DFT results

oxygen vacancy near the interface between Al2O3 and In-terminated InP(001), 0.1 Å into the amorphous Al2O3 from interface 1, the upper cation-terminated (001) face of InP against Al2O3, at a site bonded to 1 Al + 2 In by HSE (remark: one site in one model; a metastable level; includes a wider rearrangement of the stack; not converged with the cell's size; this method missed its lab check) → +1/0 trap level above the InP valence band edge 0.22 eV, energy from the +1/0 defect transition level up to the InP CBM 1.10 eV, (+1/0) charge transition level above the VBM of amorphous Al2O3 1.92 eV, energy from the +1/0 transition level up to the amorphous Al2O3 CBM 3.51 eV